Relaxed structures from a DFT study of Mg on Ga's site at the Ga core of the 30° Shockley partial in GaSb (F-43m)

They can include metastable forms and reference structures, such as a clean host or a free molecule. Learned potentials proposed many of the starting structures, and made any amorphous part.

The defect in the dipole's cell (Ga287MgSb288), relaxed in r2SCAN:
576
Lattice="23.1983 -21.2788 1.0439 21.9976 21.2788 -0.9209 0 0 17.3492" pbc="T T T"
Sb 13.517 10.187 -0.396
Ga 16.043 11.066 -0.254
Ga 31.075 11.066 -0.31
Sb 18.606 6.637 -0.202
Sb 26.131 6.621 -0.166
Ga 21.116 7.513 -0.167
Ga 28.627 7.501 -0.221
Sb 21.085 10.169 -0.181
Sb 28.593 10.154 -0.227
Ga 23.592 11.047 -0.175
Sb 16.062 13.727 -0.225
Ga 26.092 14.588 -0.167
Ga 18.673 3.984 -0.129
Ga 26.206 3.968 -0.106
Sb 23.592 13.705 -0.137
Ga 18.583 14.605 -0.15
Sb 26.123 17.245 -0.087
Sb 18.649 17.265 -0.054
Ga 23.831 0.43 0.049
Ga 21.17 18.15 -0.032
Sb 14.018 -0.479 0.149
Ga 16.462 0.452 0.057
Sb 34.106 -3.908 0.342
Ga 14.037 -3.142 0.305
Ga 29.06 -3.103 0.255
Ga 11.61 -6.826 0.503
Ga 34.164 -6.561 0.503
Sb 11.628 -4.212 0.509
Sb 9.079 -7.58 0.641
Ga 6.609 -3.129 0.771
Mg 36.701 -3.027 0.912
Sb 6.651 -0.451 0.933
Ga 4.214 0.482 1.048
Sb 44.593 -0.46 1.186
Ga 42.11 0.435 1.257
Sb 4.567 3.123 1.306
Ga 7.122 3.993 1.373
Sb 36.977 -0.332 1.511
Sb 7.181 6.654 1.476
Ga 37.32 4.058 1.637
Sb 37.358 6.698 1.672
Ga 9.718 7.508 1.688
Ga 12.258 11.123 1.74
Sb 12.36 3.048 1.828
Sb 34.822 3.259 1.846
Ga 32.363 7.564 1.806
Sb 32.342 10.204 1.83
Ga 14.866 3.98 1.945
Sb 14.811 6.639 1.857
Sb 29.89 6.631 1.938
Sb 17.311 10.177 1.927
Ga 27.342 11.036 1.949
Sb 10.367 -0.672 2.004
Ga 29.956 3.974 2.007
Sb 22.375 6.625 2.011
Ga 17.33 7.519 1.95
Ga 24.877 7.503 2.003
Sb 24.843 10.158 1.99
Ga 19.825 11.057 1.984
Sb 19.838 13.716 2.021
Sb 27.332 13.688 1.982
Ga 22.348 14.598 2.042
Sb 32.557 -0.434 2.131
Sb 19.944 3.091 2.064
Sb 27.469 3.084 2.065
Ga 22.446 3.97 2.075
Sb 22.404 17.256 2.132
Ga 24.909 18.152 2.108
Sb 25.133 -0.455 2.208
Ga 20.098 0.442 2.24
Ga 27.629 0.429 2.165
Sb 17.609 -0.448 2.286
Ga 12.735 0.441 2.261
Sb 20.26 -18.172 2.393
Ga 22.76 -17.269 2.353
Sb 22.833 -14.611 2.436
Ga 25.343 -13.726 2.443
Ga 22.831 -6.64 2.439
Sb 22.766 -3.986 2.368
Ga 17.753 -3.102 2.395
Ga 25.269 -3.108 2.37
Ga 17.85 -13.703 2.504
Sb 17.855 -11.053 2.527
Sb 25.367 -11.067 2.474
Ga 20.353 -10.174 2.477
Ga 27.882 -10.187 2.517
Sb 20.329 -7.52 2.457
Sb 27.875 -7.528 2.489
Ga 15.314 -6.66 2.538
Sb 15.272 -4.005 2.482
Sb 30.331 -3.977 2.477
Ga 32.845 -3.073 2.479
Ga 30.391 -6.638 2.564
Ga 10.337 -3.261 2.614
Sb 32.945 -11.092 2.677
Ga 12.85 -10.219 2.667
Sb 12.835 -7.577 2.696
Sb 35.483 -7.476 2.71
Ga 34.838 0.75 2.663
Ga 7.825 -6.713 2.826
Sb 7.843 -4.069 2.885
Ga 38.029 -6.626 2.996
Ga 8.111 0.456 2.993
Sb 38.124 -3.984 3.1
Ga 40.632 -3.142 3.205
Sb 3.051 -0.458 3.22
Ga 0.576 0.455 3.289
Sb 40.891 -0.474 3.423
Sb 8.432 3.071 3.527
Ga 38.442 0.454 3.556
Sb 38.552 3.129 3.768
Ga 10.999 3.889 3.92
Sb 10.996 6.578 3.889
Ga 36.114 7.564 3.858
Sb 13.517 10.187 3.938
Ga 33.624 4.189 4.011
Sb 33.589 6.794 3.995
Ga 13.515 7.508 3.997
Ga 31.094 11.055 4.024
Sb 18.599 6.629 4.136
Ga 28.638 7.514 4.112
Sb 28.599 10.166 4.108
Ga 16.045 11.052 4.091
Sb 16.067 13.712 4.122
Sb 16.151 3.092 4.157
Sb 31.214 3.087 4.161
Ga 18.667 3.974 4.211
Ga 26.209 3.967 4.228
Sb 26.143 6.623 4.168
Ga 21.111 7.509 4.171
Sb 21.087 10.167 4.153
Ga 23.594 11.049 4.162
Sb 23.605 13.708 4.197
Ga 18.585 14.595 4.198
Ga 26.108 14.595 4.168
Sb 26.16 17.255 4.246
Ga 31.292 0.401 4.3
Sb 23.716 3.086 4.253
Sb 18.677 17.254 4.317
Ga 21.182 18.151 4.328
Sb 21.395 -0.45 4.393
Sb 28.814 -0.456 4.388
Ga 16.293 0.447 4.425
Ga 23.882 0.435 4.37
Sb 23.999 -18.16 4.516
Ga 26.52 -17.259 4.526
Ga 21.508 -3.103 4.527
Sb 13.791 -0.474 4.543
Ga 19.034 -17.255 4.582
Sb 26.597 -14.602 4.615
Ga 21.59 -13.716 4.613
Sb 21.602 -11.06 4.644
Ga 24.108 -10.18 4.639
Sb 24.088 -7.524 4.618
Ga 19.077 -6.643 4.628
Ga 26.599 -6.65 4.642
Sb 19.017 -3.99 4.561
Sb 26.532 -3.994 4.566
Ga 14.009 -3.124 4.645
Ga 29.037 -3.103 4.605
Sb 19.092 -14.6 4.655
Ga 29.121 -13.72 4.678
Sb 29.159 -11.057 4.699
Ga 16.606 -10.179 4.707
Sb 16.583 -7.529 4.693
Sb 34.268 -3.869 4.73
Sb 14.12 -11.081 4.803
Ga 31.686 -10.171 4.817
Sb 31.704 -7.495 4.757
Ga 11.547 -6.65 4.849
Ga 34.228 -6.553 4.846
Sb 11.523 -3.98 4.86
Sb 9.072 -7.575 4.978
Ga 6.67 -3.141 5.101
Ga 36.863 -3.094 5.239
Sb 6.917 -0.475 5.21
Ga 34.9 0.713 5.175
Ga 4.417 0.456 5.338
Sb 44.518 -0.458 5.562
Ga 42.038 0.448 5.644
Sb 4.595 3.113 5.632
Sb 37.182 -0.461 5.708
Ga 7.137 3.985 5.691
Sb 7.193 6.649 5.801
Ga 37.344 4.08 5.944
Sb 37.364 6.712 6.011
Ga 9.725 7.506 6.017
Sb 34.878 3.207 6.094
Ga 12.259 11.106 6.08
Sb 12.321 3.028 6.185
Sb 14.798 6.621 6.198
Ga 32.352 7.582 6.197
Sb 32.338 10.217 6.193
Ga 14.847 3.955 6.29
Ga 29.944 3.98 6.307
Sb 22.379 6.624 6.344
Sb 29.882 6.637 6.279
Ga 17.323 7.5 6.291
Ga 24.88 7.501 6.335
Sb 17.313 10.159 6.265
Sb 24.843 10.155 6.325
Ga 19.828 11.043 6.321
Ga 27.342 11.031 6.288
Sb 27.328 13.682 6.325
Sb 32.751 -0.378 6.41
Sb 19.95 3.09 6.397
Sb 27.459 3.087 6.406
Ga 22.45 3.97 6.41
Sb 19.849 13.702 6.357
Ga 22.359 14.592 6.375
Ga 24.931 18.157 6.438
Ga 20.124 0.441 6.534
Ga 27.581 0.432 6.546
Sb 22.431 17.251 6.468
Sb 17.643 -0.453 6.556
Sb 25.099 -0.457 6.574
Sb 20.253 -18.163 6.738
Ga 22.758 -17.263 6.697
Sb 22.761 -3.987 6.713
Ga 17.753 -3.106 6.717
Ga 25.262 -3.109 6.714
Sb 22.831 -14.606 6.776
Ga 17.858 -13.701 6.838
Ga 25.341 -13.714 6.783
Sb 25.372 -11.056 6.81
Ga 20.354 -10.173 6.818
Sb 20.326 -7.52 6.802
Sb 27.89 -7.513 6.824
Ga 22.828 -6.641 6.781
Sb 15.274 -4.01 6.801
Sb 30.383 -3.955 6.794
Ga 32.908 -3.02 6.819
Ga 12.568 0.424 6.762
Sb 17.857 -11.051 6.869
Ga 27.89 -10.174 6.856
Ga 15.319 -6.664 6.864
Ga 30.412 -6.62 6.897
Sb 32.946 -11.094 7.013
Ga 12.849 -10.222 6.97
Sb 12.838 -7.581 6.961
Sb 35.475 -7.494 7.064
Ga 10.308 -3.256 7.139
Ga 7.821 -6.724 7.171
Ga 38.008 -6.65 7.324
Sb 7.821 -4.084 7.258
Sb 38.051 -3.984 7.449
Ga 40.594 -3.116 7.519
Sb 3.112 -0.45 7.483
Ga 7.939 0.483 7.498
Ga 0.635 0.458 7.571
Sb 10.29 -0.665 7.752
Sb 40.765 -0.45 7.806
Sb 8.394 3.094 7.884
Ga 38.269 0.477 7.959
Sb 38.511 3.14 8.103
Sb 10.985 6.585 8.23
Ga 36.108 7.57 8.198
Ga 10.977 3.9 8.269
Ga 33.646 4.009 8.313
Sb 33.625 6.667 8.317
Ga 13.51 7.505 8.337
Sb 13.517 10.182 8.277
Sb 28.592 10.154 8.448
Ga 16.045 11.05 8.418
Ga 31.074 11.068 8.369
Sb 16.072 13.714 8.446
Sb 16.17 3.088 8.493
Sb 31.18 3.116 8.487
Ga 18.675 3.977 8.545
Sb 18.61 6.628 8.471
Sb 26.13 6.623 8.509
Ga 21.118 7.508 8.507
Ga 28.626 7.502 8.454
Sb 21.091 10.163 8.493
Ga 23.596 11.043 8.499
Sb 23.599 13.7 8.537
Ga 18.595 14.594 8.524
Ga 26.097 14.587 8.507
Ga 31.411 0.47 8.554
Sb 23.709 3.084 8.594
Ga 26.204 3.969 8.568
Sb 26.133 17.243 8.589
Sb 18.666 17.255 8.622
Ga 21.186 18.152 8.646
Sb 21.339 -0.45 8.744
Sb 28.915 -0.448 8.686
Ga 23.829 0.431 8.722
Ga 16.462 0.451 8.731
Sb 24.014 -18.159 8.846
Sb 14.019 -0.48 8.823
Ga 19.017 -17.27 8.926
Ga 26.533 -17.26 8.853
Sb 26.603 -14.604 8.943
Sb 18.996 -3.987 8.9
Sb 26.556 -3.985 8.894
Ga 21.488 -3.102 8.864
Ga 29.072 -3.099 8.927
Sb 19.081 -14.61 8.996
Ga 21.582 -13.723 8.953
Ga 29.129 -13.731 9.008
Sb 21.604 -11.065 8.981
Sb 29.16 -11.065 9.034
Ga 16.593 -10.184 9.046
Ga 24.11 -10.18 8.977
Sb 16.565 -7.532 9.034
Sb 24.097 -7.523 8.953
Ga 19.059 -6.642 8.967
Ga 26.609 -6.642 8.976
Ga 14.036 -3.143 8.98
Sb 14.094 -11.06 9.143
Sb 31.695 -7.5 9.098
Sb 34.227 -3.876 9.09
Ga 31.685 -10.177 9.155
Ga 11.609 -6.825 9.179
Ga 34.217 -6.562 9.196
Sb 11.627 -4.212 9.184
Sb 9.078 -7.579 9.318
Ga 6.617 -3.128 9.446
Ga 36.776 -3.043 9.597
Sb 6.652 -0.451 9.609
Ga 4.216 0.483 9.724
Sb 44.596 -0.458 9.861
Ga 42.115 0.442 9.934
Sb 4.568 3.124 9.982
Ga 7.123 3.992 10.048
Sb 36.941 -0.401 10.107
Sb 7.181 6.653 10.151
Ga 37.319 4.048 10.313
Sb 37.354 6.689 10.346
Ga 9.717 7.504 10.362
Ga 12.259 11.099 10.419
Sb 12.36 3.046 10.503
Sb 34.834 3.21 10.515
Sb 14.812 6.636 10.531
Ga 32.362 7.562 10.485
Sb 32.341 10.203 10.508
Ga 14.866 3.977 10.619
Sb 29.888 6.632 10.614
Ga 17.333 7.507 10.621
Sb 17.318 10.162 10.594
Ga 27.342 11.036 10.625
Sb 10.368 -0.672 10.679
Sb 19.943 3.09 10.74
Sb 27.464 3.086 10.739
Ga 29.951 3.975 10.682
Sb 22.375 6.624 10.687
Ga 24.877 7.502 10.679
Sb 24.844 10.157 10.666
Ga 19.83 11.05 10.656
Sb 19.846 13.709 10.695
Sb 27.333 13.688 10.658
Ga 22.354 14.594 10.714
Sb 32.522 -0.443 10.806
Ga 27.623 0.432 10.838
Ga 22.446 3.97 10.751
Sb 22.416 17.252 10.804
Ga 24.918 18.152 10.781
Sb 25.129 -0.455 10.88
Ga 12.736 0.44 10.936
Ga 20.098 0.441 10.915
Ga 22.764 -17.267 11.029
Sb 22.76 -3.988 11.037
Ga 25.261 -3.108 11.035
Sb 17.609 -0.448 10.961
Sb 20.263 -18.17 11.069
Sb 22.834 -14.611 11.111
Ga 25.344 -13.725 11.117
Sb 25.369 -11.066 11.147
Sb 20.326 -7.524 11.131
Ga 22.828 -6.643 11.111
Sb 30.351 -3.98 11.141
Ga 17.752 -3.101 11.07
Ga 17.848 -13.712 11.179
Sb 17.852 -11.06 11.202
Ga 20.35 -10.178 11.151
Ga 27.885 -10.186 11.191
Sb 27.877 -7.527 11.161
Ga 15.313 -6.66 11.214
Ga 30.394 -6.64 11.242
Sb 15.271 -4.006 11.158
Ga 32.869 -3.063 11.197
Ga 12.847 -10.218 11.344
Ga 10.34 -3.261 11.291
Sb 32.943 -11.096 11.354
Sb 12.833 -7.576 11.372
Sb 35.478 -7.501 11.403
Ga 34.813 0.694 11.355
Ga 7.826 -6.711 11.503
Ga 38.014 -6.659 11.647
Sb 7.845 -4.068 11.563
Sb 38.066 -3.996 11.727
Ga 8.112 0.456 11.668
Ga 40.615 -3.134 11.842
Sb 3.05 -0.458 11.895
Ga 0.574 0.454 11.967
Sb 40.886 -0.477 12.09
Ga 38.413 0.378 12.222
Sb 8.432 3.07 12.202
Sb 38.538 3.076 12.427
Ga 36.111 7.558 12.531
Ga 10.999 3.886 12.595
Sb 10.995 6.575 12.563
Sb 13.517 10.178 12.618
Ga 33.631 4.158 12.676
Sb 33.591 6.769 12.664
Ga 13.514 7.502 12.673
Ga 16.047 11.04 12.746
Ga 31.093 11.057 12.699
Sb 16.151 3.092 12.833
Sb 31.209 3.084 12.834
Sb 18.599 6.629 12.812
Sb 26.142 6.623 12.844
Ga 21.11 7.509 12.847
Ga 28.637 7.514 12.789
Sb 21.087 10.166 12.83
Sb 28.599 10.166 12.784
Ga 23.594 11.049 12.837
Sb 16.072 13.695 12.772
Ga 26.108 14.594 12.843
Sb 23.715 3.086 12.929
Ga 18.667 3.974 12.888
Ga 26.208 3.967 12.904
Sb 23.604 13.708 12.874
Ga 18.586 14.593 12.865
Sb 26.161 17.255 12.922
Ga 23.882 0.434 13.045
Ga 31.276 0.401 12.985
Sb 18.661 17.253 12.964
Ga 21.171 18.148 12.982
Sb 21.394 -0.451 13.069
Sb 28.802 -0.46 13.059
Ga 16.293 0.448 13.101
Sb 23.999 -18.161 13.191
Ga 26.519 -17.26 13.202
Sb 19.016 -3.991 13.235
Sb 26.518 -4 13.224
Ga 21.508 -3.104 13.2
Sb 13.792 -0.474 13.218
Ga 19.018 -17.279 13.257
Sb 19.082 -14.619 13.329
Sb 26.595 -14.604 13.29
Ga 21.581 -13.727 13.288
Sb 21.596 -11.069 13.317
Ga 24.102 -10.186 13.311
Sb 24.083 -7.53 13.29
Ga 26.593 -6.655 13.313
Ga 19.075 -6.645 13.302
Ga 14.01 -3.123 13.321
Ga 29.018 -3.109 13.256
Ga 29.119 -13.724 13.353
Sb 29.156 -11.061 13.374
Ga 16.604 -10.183 13.381
Sb 16.582 -7.533 13.368
Sb 31.698 -7.503 13.435
Sb 34.245 -3.881 13.433
Sb 14.118 -11.086 13.476
Ga 31.682 -10.178 13.495
Ga 11.546 -6.649 13.525
Ga 34.222 -6.566 13.536
Sb 11.524 -3.979 13.537
Sb 9.072 -7.573 13.654
Ga 6.67 -3.141 13.778
Ga 36.842 -3.114 13.914
Sb 6.917 -0.475 13.885
Ga 34.899 0.671 13.87
Ga 4.416 0.454 14.012
Sb 44.507 -0.461 14.233
Ga 42.021 0.438 14.333
Sb 4.594 3.111 14.308
Sb 37.184 -0.486 14.412
Ga 7.136 3.983 14.366
Sb 7.19 6.645 14.476
Ga 37.34 4.058 14.604
Sb 37.361 6.696 14.678
Ga 9.722 7.502 14.692
Sb 34.874 3.179 14.767
Ga 12.254 11.106 14.756
Sb 12.321 3.029 14.86
Sb 14.798 6.622 14.876
Ga 32.354 7.576 14.862
Sb 17.307 10.169 14.938
Sb 32.339 10.213 14.863
Ga 14.847 3.956 14.966
Ga 29.943 3.978 14.983
Sb 22.377 6.625 15.021
Sb 29.883 6.635 14.953
Ga 17.32 7.508 14.965
Ga 24.879 7.502 15.011
Sb 24.841 10.156 15.002
Ga 19.823 11.049 14.995
Ga 27.34 11.032 14.964
Sb 19.842 13.708 15.033
Sb 27.326 13.683 15.002
Ga 22.352 14.595 15.048
Sb 32.73 -0.406 15.082
Sb 19.949 3.092 15.074
Sb 27.459 3.084 15.081
Ga 22.45 3.971 15.087
Sb 22.415 17.254 15.135
Ga 24.919 18.157 15.108
Sb 17.644 -0.453 15.232
Sb 25.098 -0.459 15.249
Ga 20.125 0.442 15.211
Ga 27.58 0.429 15.225
Sb 20.246 -18.171 15.414
Ga 22.751 -17.268 15.371
Sb 22.762 -3.99 15.385
Sb 30.317 -3.974 15.444
Ga 17.756 -3.106 15.393
Ga 25.263 -3.111 15.384
Ga 12.568 0.425 15.437
Sb 22.825 -14.611 15.45
Ga 17.854 -13.708 15.511
Ga 25.334 -13.72 15.457
Sb 17.854 -11.057 15.542
Sb 25.364 -11.064 15.484
Ga 20.351 -10.177 15.492
Ga 27.88 -10.185 15.529
Sb 20.325 -7.523 15.476
Sb 27.875 -7.526 15.496
Ga 15.32 -6.664 15.538
Ga 22.826 -6.644 15.455
Sb 15.276 -4.01 15.477
Ga 32.816 -3.056 15.49
Ga 12.85 -10.223 15.643
Sb 12.838 -7.582 15.636
Ga 30.393 -6.637 15.571
Sb 32.942 -11.1 15.69
Sb 35.475 -7.5 15.746
Ga 7.819 -6.723 15.846
Ga 10.307 -3.256 15.815
Sb 7.819 -4.084 15.935
Ga 38.023 -6.667 15.964
Sb 38.063 -4.042 16.067
Ga 40.571 -3.142 16.167
Sb 3.107 -0.451 16.156
Ga 0.627 0.453 16.243
Ga 7.938 0.483 16.173
Sb 10.29 -0.664 16.426
Sb 40.745 -0.466 16.486
Sb 8.393 3.094 16.559
Ga 38.258 0.497 16.685
Sb 38.517 3.157 16.771
Ga 10.977 3.901 16.944
Sb 10.985 6.586 16.906
Ga 36.111 7.566 16.867
Ga 33.642 4.014 16.98
Sb 33.625 6.67 16.984
Ga 13.509 7.511 17.013
Ga 31.42 0.465 17.239
Sb 16.17 3.09 17.168
Sb 31.181 3.111 17.16
Sb 23.711 3.083 17.269
Sb 21.34 -0.451 17.419
Sb 28.92 -0.45 17.362
Sb 24.007 -18.164 17.519
Ga 26.526 -17.267 17.527
Ga 21.495 -3.103 17.54
Ga 19.019 -17.261 17.6
Sb 26.596 -14.612 17.617
Ga 21.582 -13.72 17.628
Sb 24.095 -7.523 17.628
Ga 19.061 -6.642 17.642
Sb 19.001 -3.987 17.575
Sb 26.547 -3.987 17.571
Sb 19.083 -14.604 17.671
Ga 29.12 -13.743 17.683
Sb 21.604 -11.063 17.656
Sb 29.146 -11.08 17.708
Ga 16.594 -10.184 17.719
Ga 24.109 -10.18 17.652
Sb 16.566 -7.531 17.708
Ga 26.606 -6.644 17.652
Sb 14.096 -11.063 17.814
Ga 31.665 -10.198 17.83
Sb 31.669 -7.532 17.77
